According to rev-vdW-DF2, a neutral W vacancy (next to 2 Mo and 6 W) in W8Mo in I4/mmm (27-atom cell, W-rich) (remark: doubtful: it includes the strain energy of another functional's geometry) has a formation energy of 3.5 eV. According to SevenNet-0 (machine-learned potential), a neutral strontium self-interstitial (Sr_i) in Ag3Sr5 in Fmmm, no. 69 (supercell of 32 atoms, under strontium-rich conditions) has a formation energy of 1.3 eV. At the DFT-PBEsol level, a neutral nitrogen self-interstitial (N_i) in AlWN2 in P3m1, no. 156 (32-atom supercell, referenced to the pure elements) shows a formation energy of 1.3 eV. At the PET-MAD-S 1.6 (machine-learned potential) level, a neutral Nb vacancy (site 2 of 2) in TiNb2WAl12 in Cmm2 (48-atom cell, from the pure elements) shows a formation energy of 2.8 eV. According to r2SCAN+SOC, a neutral missing tungsten atom (VW) (site 3 of 3) in MoW3Nb2C6 in Pmm2, no. 25 (48-atom supercell, referenced to the pure elements) (remark: doubtful: it includes the strain energy of another functional's geometry) has a formation energy of 5.5 eV. At the OFR2 level, a neutral missing tin atom (VSn) (site 2 of 3) in Sn6Nb6Sr in P6/mmm, no. 191 (26-atom supercell, referenced to the pure elements) shows a formation energy of 3.7 eV. At the r2SCAN+rVV10 level, a neutral missing oxygen atom (VO) (site 7 of 8) in Ga2Cd3GeO8 in Cm, no. 8 (28-atom supercell, referenced to the pure elements) shows a formation energy of 4.9 eV. At the DFT-PBEsol level, a neutral N antisite on the Ag site in AgMn3N in P-4m2 (30 atoms per supercell, pure elements as reference) shows a formation energy of 0.1 eV. According to DFT-HSE06, a neutral missing nickel atom (VNi) in AgNiLaSi2 in P4/nmm, no. 129 (30-atom supercell, referenced to the pure elements) (remark: doubtful: it includes the strain energy of another functional's geometry) has a formation energy of 2.6 eV. At the SCAN level, a neutral Li interstitial in FrKCl2 in R-3m (28-atom cell, from the pure elements) (remark: doubtful: it includes the strain energy of another functional's geometry) shows a formation energy of 1.5 eV. According to DFT-r2SCAN, a neutral missing hafnium atom (VHf) (3-fold site) in Hf4SiC2 in P21/m, no. 11 (28-atom supercell, referenced to the pure elements) has a formation energy of 4.9 eV. At the DFT (LDA) level, a neutral missing tungsten atom (VW) (next to 3 S and 3 Se) in W2SSeTe2 in P3m1, no. 156 (24-atom supercell, referenced to the pure elements) (remark: doubtful: it includes the strain energy of another functional's geometry) shows a formation energy of 5.0 eV. At the DFT-PBEsol level, a neutral missing gold atom (VAu) (next to 6 Ba and 1 Pd) in AgAu2PdBa6 in R3, no. 146 (30-atom supercell, referenced to the pure elements) shows a formation energy of 1.2 eV. At the DFT-r2SCAN level, a neutral Ge vacancy (site 2 of 3) in Ge3Si in Pmc21 (32-atom cell, Ge-rich) (remark: doubtful: a label or description may not fit the structure that was computed) shows a formation energy of 3.0 eV. According to DFT-PBEsol, a neutral hydrogen interstitial defect (H_i) in Al2Ga5InP8 in Pm, no. 6 (32-atom supercell, referenced to the pure elements) has a formation energy of 1.9 eV. According to AM05, a neutral Y interstitial in CaYSc2Se4 in P2/m (32-atom cell, from the pure elements) (remark: doubtful: it includes the strain energy of another functional's geometry) has a formation energy of 3.3 eV. At the DFT-HSE06 level, a neutral missing barium atom (VBa) in In4AgPd3Ba2 in C222, no. 21 (30-atom supercell, referenced to the pure elements) (remark: doubtful: it includes the strain energy of another functional's geometry) shows a formation energy of 2.9 eV. According to DFT-HSE06, a neutral Pt vacancy (site 4 of 4) in Pt4NiCuAl9 in P1 (45-atom cell, from the pure elements) (remark: doubtful: it includes the strain energy of another functional's geometry) has a formation energy of 3.7 eV. According to r2SCAN+rVV10, a neutral Ni interstitial in TaNiTe2 in Pmna (32-atom cell, from the pure elements) has a formation energy of 0.7 eV. At the DFT-HSE06 level, neutral antisite tungsten on the niobium sublattice (WNb) (site 2 of 3) in W3Nb5 in P4/mmm, no. 123 (supercell of 32 atoms, under niobium-rich conditions) (remark: doubtful: it includes the strain energy of another functional's geometry) shows a formation energy of 0.0 eV. At the DFT-PBEsol level, a neutral missing antimony atom (VSb) (next to 2 Al and 2 Ga) in ordered Ga0.25Al0.75Sb in Amm2, no. 38 (32-atom supercell, referenced to the pure elements) shows a formation energy of 3.1 eV. At the HSE06+D3(BJ) level, a neutral Te-on-Se antisite (site 1 of 3) in Nb2Se3Te in P-6m2 (36-atom cell, from the pure elements) (remark: doubtful: it includes the strain energy of another functional's geometry) shows a formation energy of 0.5 eV. At the MACE-MPA-0 (machine-learned potential) level, a neutral missing tin atom (VSn) in a sheet of ZnSnTe2 (36-atom supercell, referenced to the pure elements) shows a formation energy of 0.7 eV. At the DFT-PBEsol level, neutral antisite antimony on the phosphorus sublattice (SbP) (site 1 of 4) in Ga6P4AsSb in Pm, no. 6 (24-atom supercell, referenced to the pure elements) shows a formation energy of 0.9 eV.